{"compound": "tetragonal KInSe₂", "space_group": "I4̄2d", "system": "(312) slab", "method": "r²SCAN+rVV10", "surface formation energy [J/m²]": 0.5}
{"compound": "hexagonal silver aluminum oxide", "space_group": "P6₃/mmc", "method": "derived from AFQMC on cohesion (with the RPA's size correction)", "correlation contribution to E_coh [eV/atom]": 1.97}
{"compound": "La5Sb4S", "space_group": "I4/m", "method": "r²SCAN", "shear modulus G [GPa]": 34, "Young's modulus (Y) [GPa]": 86}
{"compound": "Ti2VO5", "space_group": "C2/c", "method": "HSE06", "theoretical energy gap [eV]": 0.9}
{"compound": "rhombohedral Co₄ZnSi₃", "space_group": "R3", "system": "transition: Curie", "method": "r²SCAN linear response", "MFA Curie temperature from linear-response Jij [K]": 328, "θCW (linear response) [K]": 328, "width of the magnon spectrum calculated by linear response [meV]": 494, "linear-response spin-wave stiffness constant [meV Å²]": 450}
{"compound": "rhombohedral Ba₂PBr", "space_group": "R3̄m", "method": "HSE06", "theoretical minimum vertical gap between the valence and conduction bands [eV]": 1.88}
{"compound": "orthorhombic PtIrO₄", "space_group": "Cmmm", "method": "r²SCAN", "ρ [g/cm3]": 11.56, "E_compound − E_competing phases [meV atom⁻¹]": 29, "cohesive energy (E_coh) [eV/atom]": 4.79, "DOS(EF) [per eV per atom]": 0.32}
{"compound": "monoclinic SrV₃O₈", "space_group": "C2/m", "method": "r²SCAN+U", "remark": "the magnetic order is undecided", "net magnetic moment μ [μ_B/atom]": 0.1}
{"compound": "RaMg2Sb2", "space_group": "P-3m1", "method": "HSE06", "theoretical minimum vertical gap between the valence and conduction bands [eV]": 1.92, "theoretical energy gap including spin-orbit interaction [eV]": 1.19}
{"compound": "monoclinic HfMoSb₄", "space_group": "Cm", "method": "PBE0", "theoretical energy gap [eV]": 0.1}
{"compound": "monoclinic Tl₄Ni₇(PO₄)₆", "space_group": "Cm", "method": "r²SCAN+U", "remark": "not an altermagnet", "spin polarisation of the current along its most favourable direction [%]": 0.00, "largest altermagnetic band splitting [eV]": 0.00, "mean altermagnetic spin-splitting energy ⟨ΔE⟩ [eV]": 0.000}
{"compound": "tetragonal AgIn₃Sb₂Te₂", "space_group": "P4̄m2", "method": "HSE06", "theoretical minimum vertical gap between the valence and conduction bands [eV]": 0.45}
{"compound": "monoclinic Li₃WO₄", "space_group": "P2/c", "method": "r²SCAN", "remark": "the magnetic order is undecided", "maximum atomic magnetic moment μ_max [μ_B]": 0.34, "saturation magnetization [T]": 0.00, "energy by which FM order is favored over the best competing order [meV per magnetic atom]": -5}
{"compound": "MgTiN2", "space_group": "R-3m", "method": "the RPA on the bulk modulus (on r²SCAN's orbitals)", "random phase approximation (RPA) bulk modulus B [GPa]": 208.2}
{"compound": "rhombohedral Fe₅SiO₈", "space_group": "R3m", "method": "r²SCAN+U", "ρ [g/cm3]": 4.97, "E_compound − E_competing phases [meV atom⁻¹]": 35}
{"compound": "elpasolite Rb₂KGaF₆", "method": "r²SCAN", "net magnetic moment μ [μ_B/atom]": 0.0}